Computed values

When SnSi5C3Ge3 (P3m1) is calculated with DFT (PBE), the lattice constant a is 3.604 Å and the lattice constant c is 18.00 Å.